* Sn3Si4Ge7 (R3m): DFT-PBEsol compression modulus 65 GPa
* Rb2ScInI4Br2 (P-1): DFT-PBEsol compression modulus 14 GPa
* CdAs2 (I4122): PET-OMAD-S (machine-learned potential) compression modulus 41 GPa
* Mg2Y3Zn (P-3m1): DFT-HSE06 compression modulus 48 GPa
* RbTlO (R3m): MACE-MPA-0 (machine-learned potential) compression modulus 26 GPa
* MgZn4S5 (R-3m): DFT-PBEsol compression modulus 94 GPa
* NbCoIrSi2 (I-4m2): PET-OMat-S (machine-learned potential) compression modulus 203 GPa
* ZrTiTa4Mo6 (C2/m): PET-OMat-S (machine-learned potential) compression modulus 196 GPa